Calculated properties

Compound  Case  Functional  Remark  Number of contacts from film Zr to electrode Si, normalized by interface area [per nm²]  Shortest Zr(film)–Si(electrode) distance [Å]  avg. contact length, film Zr to electrode Si [Å]
short-circuited CoSi2(001)/Hf0.5Zr0.5O2(001)/CoSi2(001) capacitor with a ferroelectric Pca2_1 film and Si-terminated electrodes  16 cation planes thick, ordered alloy, fluorite-type CoSi2 strained to fit the film, abrupt single-domain model, polarization counted from cubic fluorite, at the interface that the polarization points toward  r²SCAN+rVV10  not checked against measurements; the electrode is strained by up to 5.1%  15.1  2.82  2.93